{"compound": "Ca2GeSiN4", "space_group": "I-4", "system": "gap: G0W0, wavelength: 589, thickness: 500", "method": "r²SCAN", "theoretical Kane energy at the minimum direct band gap [eV]": 3.30}
{"compound": "thallium silver vanadium sulfide (Tl2AgVS4)", "space_group": "Fddd, #70", "system": "gap: HSE06, wavelength: 589, thickness: 500", "method": "r2SCAN+rVV10", "theoretical Kane energy at the minimum direct band gap [eV]": 0.11}
{"compound": "barium hafnium nitride (BaHfN2)", "space_group": "P4/nmm, #129", "system": "gap: HSE06, wavelength: 450, thickness: 500", "method": "r²SCAN", "theoretical Kane energy at the minimum direct band gap [eV]": 2.22}
{"compound": "SnP2Se2S4", "space_group": "P1", "system": "gap: HSE06, wavelength: 589, thickness: 500", "method": "r²SCAN", "theoretical Kane energy at the minimum direct band gap [eV]": 0.12}
{"compound": "LuYTaVO8", "space_group": "I-4, #82", "system": "gap: HSE06, wavelength: 589, thickness: 500", "method": "r²SCAN", "theoretical Kane energy at the minimum direct band gap [eV]": 0.12}
{"compound": "lead lutetium copper sulfide (PbLuCuS3)", "space_group": "Cmcm, #63", "system": "gap: HSE06, wavelength: 589, thickness: 500", "method": "r2SCAN+rVV10", "theoretical Kane energy at the minimum direct band gap [eV]": 0.76}
{"compound": "LuGeSe3", "space_group": "R-3, #148", "system": "gap: HSE06, wavelength: 589, thickness: 500", "method": "r2SCAN+rVV10", "theoretical Kane energy at the minimum direct band gap [eV]": 0.11}
{"compound": "Ga2SeS2", "space_group": "Imm2, #44", "system": "gap: HSE06, wavelength: 589, thickness: 500", "method": "r2SCAN+rVV10", "theoretical Kane energy at the minimum direct band gap [eV]": 0.77}
{"compound": "ordered K0.5Li1.5S", "space_group": "P4/nmm, #129", "system": "gap: HSE06, wavelength: 589, thickness: 500", "method": "r2SCAN+rVV10", "theoretical Kane energy at the minimum direct band gap [eV]": 0.00}
{"compound": "FeS2O6F2", "space_group": "C2, #5", "system": "gap: HSE06, wavelength: 589, thickness: 500", "method": "r2SCAN+U", "theoretical Kane energy at the minimum direct band gap [eV]": 0.00}
{"compound": "Ba4CaS5", "space_group": "R-3m", "system": "gap: HSE06, wavelength: 589, thickness: 500", "method": "r2SCAN+rVV10", "theoretical Kane energy at the minimum direct band gap [eV]": 2.36}
{"compound": "CsLu3As2Se2", "space_group": "R-3m, #166", "system": "gap: HSE06, wavelength: 800, thickness: 500", "method": "r2SCAN+rVV10", "theoretical Kane energy at the minimum direct band gap [eV]": 2.98}
{"compound": "Ca4Cd2AsP3", "space_group": "Cm", "system": "gap: HSE06, wavelength: 589, thickness: 500", "method": "r²SCAN", "theoretical Kane energy at the minimum direct band gap [eV]": 0.60}
{"compound": "TlMgPS4", "space_group": "I222, #23", "system": "gap: HSE06, wavelength: 589, thickness: 500", "method": "r2SCAN+rVV10", "theoretical Kane energy at the minimum direct band gap [eV]": 0.00}
{"compound": "BaMg2Mo3O12", "space_group": "R-3c", "system": "gap: HSE06, wavelength: 325, thickness: 500", "method": "r2SCAN+U", "theoretical Kane energy at the minimum direct band gap [eV]": 0.00}
{"compound": "thorium titanium oxide (ThTiO4)", "space_group": "I41/amd, #141", "system": "gap: HSE06, wavelength: 589, thickness: 500", "method": "r²SCAN", "theoretical Kane energy at the minimum direct band gap [eV]": 0.00}
{"compound": "YBeScO4", "space_group": "Pnma", "system": "gap: HSE06, wavelength: 589, thickness: 500", "method": "r²SCAN", "theoretical Kane energy at the minimum direct band gap [eV]": 0.09}
{"compound": "ordered Rb0.5K0.5PO3", "space_group": "C2, #5", "system": "gap: HSE06, wavelength: 589, thickness: 500", "method": "r²SCAN", "theoretical Kane energy at the minimum direct band gap [eV]": 0.12}
{"compound": "CsTaB2O6", "space_group": "Amm2, #38", "system": "gap: HSE06, wavelength: 589, thickness: 500", "method": "r²SCAN", "theoretical Kane energy at the minimum direct band gap [eV]": 0.61}
{"compound": "CsCuSe", "space_group": "P63/mmc", "system": "gap: HSE06, wavelength: 589, thickness: 500", "method": "r²SCAN", "theoretical Kane energy at the minimum direct band gap [eV]": 3.50}
{"compound": "Ti2SiO5", "space_group": "I41/amd, #141", "system": "gap: HSE06, wavelength: 589, thickness: 500", "method": "r2SCAN+U", "theoretical Kane energy at the minimum direct band gap [eV]": 0.00}
{"compound": "BiSb3O8", "space_group": "C2", "system": "gap: HSE06, wavelength: 589, thickness: 500", "method": "r2SCAN+rVV10", "theoretical Kane energy at the minimum direct band gap [eV]": 0.18}
{"compound": "CaSO4 (anhydrous calcium sulfate)", "space_group": "Fmm2, #42", "system": "gap: HSE06, wavelength: 589, thickness: 500", "method": "r²SCAN", "theoretical Kane energy at the minimum direct band gap [eV]": 0.01}
{"compound": "LuAlSe3", "space_group": "Pnma", "system": "gap: HSE06, wavelength: 589, thickness: 500", "method": "r2SCAN+rVV10", "theoretical Kane energy at the minimum direct band gap [eV]": 0.00}